Formula & System & Method & Remark & Result \\
\hline
amorphous HfO2 with 6.7 F per nm² & reaction [C2H6N]* + MoCl5 → Cl* + [C2H6N]MoCl4 at a full inhibitor layer of (dimethylamino)trimethylsilane (bound by SiMe3(NMe2) + F* → C2H6N* + SiC3H9F; 2.5 per nm²), 1.19 nm² cell, gas at 10 Pa & transition-state theory on r2SCAN+rVV10 & not checked against measurements; an unconfirmed saddle; one patch of a glass that a learned potential made; the slab has a lower form; with estimated vibrations & Arrhenius activation energy of the reaction from the adsorbed state at 400 °C 0.42 eV; log10 of the prefactor of the reaction from the adsorbed state in s⁻¹ at 400 °C 11.2; log10 of the rate constant from the adsorbed state in s⁻¹ at 400 °C 8.0; log10 of the reactive uptake coefficient at 400 °C -2.4 \\
bare TiN(100) & reaction Hf(MeCp)2Me2 → C14H19Hf* + H* (by C-H scission, on the surface's metal atoms; Hf(MeCp)2Me2 = dimethylbis(methylcyclopentadienyl)hafnium), 1.78 nm² cell & r2SCAN+rVV10 & not checked against measurements; other bonds change too & ΔE, separated reactants → adsorbed products, annealed surface -1.00 eV \\
clean W(110) surface & reaction [C2H3O2]* + MoO2(acac)2 → acac* + [C2H3O2]MoO2(acac)* (MoO2(acac)2 = bis(acetylacetonato)dioxomolybdenum) at a full inhibitor layer of acetic acid (bound by AcOH → C2H3O2* + ½ H2; 7.4 per nm²), cell footprint 1.48 nm², gas pressure set to 10 Pa & transition-state theory on optB88-vdW//r2SCAN+rVV10 & not checked against measurements; a surface atom is drawn up, over an unknown barrier; from a constrained structure, not a true saddle; the final products' energy is unknown; with estimated vibrations & log10 of net reaction events per site per second at 150 °C, disregarding competing reactions -73.9; log10 of net reaction events per site per second at 250 °C, disregarding competing reactions -60.9; log10 of net reaction events per site per second at 350 °C, disregarding competing reactions -52.1 \\